A Ga atom (bonded to 4 O; 3.38 Å from the defect) at an O vacancy holding one H (charge -1; as H on metal; the missing O was bonded to 1 In and 2 Ga; nearest metals Ga at 1.7 Å, Ga at 1.8 Å, In at 2.5 Å, Ga at 3.4 Å and Zn at 3.4 Å) in amorphous InGaZnO4 (cooled at 270 K/ps) was studied in r2SCAN (remark: such values missed their lab check; a learned potential made the glass; metals trap two of the electrons, and in HSE06 such forms are almost never as stable as charge +1; includes a lasting rearrangement of the glass), where its quadrupole coupling C_Q of ⁷¹Ga equals 12.8 MHz and its field-gradient asymmetry η equals 0.29.